Calculated properties

r2SCAN predicts that P_Al at the Σ5 (310)[001] STGB in L1₂ Al3Sc (one Al atom replaced by solute per 1.06 nm² of GB, 1.9 Å from the boundary plane) (remark: not checked against measurements) has an energy of the segregated solute minus that of the solute on a substitutional site in bulk Al3Sc of -0.98 eV.